Simulation summary

PBEsol run on MgNi2H3 [Cmce], (110) surface, 6.0 Å film finished: work function φ = 4.10 eV
rev-vdW-DF2 run on LaAs₂ [#14], (010) surface, t_film = 6.8 Å finished: work function φ = 4.17 eV